monoclinic hafnia, B substitutional on Hf, total spin moment of 1 μB in the 0 charge state and 0 μB in the -1 charge state by r²SCAN (remark: it has rearranged away from the named sites; such energies were too low in their lab check) => vertical emission energy if radiative (electron capture at charge 0) 3.14 eV
beta-Si3N4 (P63/m), interstitial Au, net spin 1 μB at charge 0 and 0 μB at charge -1 by HSE06 (remark: such energies were too low in their lab check) => vertical emission energy if radiative (electron capture at charge 0) 1.44 eV, vertical photoionization energy (electron release from charge -1) 3.14 eV, vertical emission energy if radiative (hole capture at charge -1) 2.62 eV, vertical photoionization energy (hole release from charge 0) 4.33 eV